Compound  Space group  Case  Functional  Refractive index at 589 nm with excitons  experiment
monoclinic ZrO2  P21/c  -  HSE06+BSE  2.320  refractive index = 2.2 (baddeleyite, at 589 nm)
MgZnO2  Pmmn  -0.75% biaxial strain in the (100) plane  HSE06+BSE  1.963  -
tetragonal InYP2O8  No. 119  -  HSE06+BSE  1.865  -
CaTi2O4-type Al2MgO4  -  [001] axis strained uniaxially by -0.5%  G0W0+BSE  1.764  unstrained Al2MgO4 (spinel, Fd-3m): refractive index = 1.719 (at 589 nm, natural mineral)